DFT results

hybrid DFT (HSE06) gives CsGaSe2O8 (space group #148) a theoretical E_gap of 5.37 eV. DFT (r2SCAN) gives the (0001) surface of Li3Nb4O8 (space group P-3m1) an E_surf of 0.04 J/m^2. r2SCAN+U predicts that MoFe2Sr3O9 (space group #12) has a ΔHf of -2.52 eV atom⁻¹. DFT (r2SCAN) predicts that Rb3AgMg4(PO4)4·4H2O (space group #1) has a theoretical E_gap of 3.83 eV. DFT (r2SCAN) predicts that ScMoGa5Ge (space group Cmmm) has a mean atomic volume of 15.9 Å3/atom. DFT (r2SCAN) predicts that monticellite (calcium magnesium orthosilicate) (space group #62) has a net magnetic moment μ of 0.00 Bohr magnetons per atom. r2SCAN+U predicts that CuF3 (space group Fd-3m) has a bulk elastic modulus of 62 GPa. DFT (r2SCAN) gives stannous phosphite (SnHPO3) (space group #12) a mass per unit volume of 3.34 g/cm^3, an energy relative to competing phases of 20 meV/atom and a cohesive energy per atom of 4.53 eV atom⁻¹. DFT (r2SCAN) gives NiGd2BaO5 (space group #71) a shear modulus G of 70 GPa and a modulus of elasticity of 180 GPa. r2SCAN+U predicts that Fe2TiO4 (space group C2/m) has a mass per unit volume of 4.76 g/cm^3 and an energy relative to competing phases of 11 meV/atom. As measured, Fe2TiO4 (ulvöspinel, Fd-3m) has a density of 4.8 g/cm³. DFT (r2SCAN) predicts that Ca4IrGa12 (space group Im-3m) has a mean atomic volume of 19.1 Å3/atom. DFT (r2SCAN) gives YAl2 (space group P63/mmc) a mass per unit volume of 3.91 g/cm^3, an energy relative to competing phases of 16 meV/atom, a cohesive energy per atom of 4.33 eV atom⁻¹ and a DOS at EF of 0.60 per eV per atom. As measured, YAl2 (Fd-3m) has a density of 3.933 g/cm³ (X-ray density). DFT (r2SCAN) gives a (0001) slab of Nb4YS8 (space group #194) a workfunction of 2.73 eV. the study of adsorption in HSE06 (starting from r2SCAN's structures) gives a (001) slab of Al2Zn7Mg12 (space group #65) an E_ads of OH (HSE06) of -1.26 eV. DFT (r2SCAN) gives Hf2TaSb2 (space group I4/mmm) a mass per unit volume of 11.84 g/cm^3, a cohesive energy per atom of 5.59 eV atom⁻¹ and a DOS at EF of 0.417 per eV per atom. an optimally tuned hybrid (PBE-based, with a spin-orbit correction) predicts that AlGaTe2 (space group #36) has an offset of the lowest direct gap above the band gap, calculated with the optimally tuned hybrid of 0.00 eV. DFT (r2SCAN) predicts that VAl (space group P4/mmm) (no spin) has a ΔHf of -0.28 eV atom⁻¹. DFT (r2SCAN) gives Pd15Se2 (space group Pmma) a ΔHf of -0.07 eV atom⁻¹. r2SCAN+rVV10 predicts that InTeI (space group P21/c) has a mass per unit volume of 5.24 g/cm^3, an energy relative to competing phases of -27 meV/atom and a cohesive energy per atom of 2.73 eV atom⁻¹. When it is measured, the density is 5.07 g/cm³ (monoclinic, experimental density, not X-ray). DFT (r2SCAN) predicts that ScIrO4 (space group P21/c) has a mass per unit volume of 7.46 g/cm^3, an energy relative to competing phases of 29 meV/atom and a cohesive energy per atom of 5.81 eV atom⁻¹. DFT (r2SCAN) gives Ti3Zn2O (space group P4132) (remark: the magnetic order is undecided) a net magnetic moment μ of 0.26 Bohr magnetons per atom. DFT (r2SCAN) predicts that the (001) surface of Li2FeO2 (space group C2/m) has an ionization potential of 1.04 eV. DFT (r2SCAN) gives Ir3CoTc6 (space group #11) a mass per unit volume of 14.71 g/cm^3 and a DOS at EF of 0.57 per eV per atom. DFT (r2SCAN) gives NiAl32Sb32 (space group P-43m) a ΔHf of -0.24 eV atom⁻¹.